formula, space group, system, theory, remark, formation energy [eV/atom]
monoclinic Pd4AgAu2, C2, C2-type ordering, DFT (LDA), doubtful: it includes the strain energy of another functional's geometry, -0.03
C12H8Br2AgN4, P-1, -, MS-B86bl, doubtful: it includes the strain energy of another functional's geometry, 0.09
rhombohedral Mg2YBiO6, R3, -, DFT (LDA), -, -2.67
rhombohedral Au4In3Sn3Sb2, R3m, -, MACE-MPA-0 (machine-learned potential), -, -0.14
trigonal Sn3SeS3Te2, P3m1, -, SevenNet-l3i5 (machine-learned potential), doubtful: it includes the strain energy of another functional's geometry, -0.25
trigonal SnHgS2, P3m1, -, PET-OMat-S (machine-learned potential), -, -0.28
monoclinic Hg6S2Se3Te, Pm, -, DFT (r2SCAN), doubtful, -0.20
rhombohedral In4GaAs4Sb, R3m, -, DFT (PBEsol), -, -0.18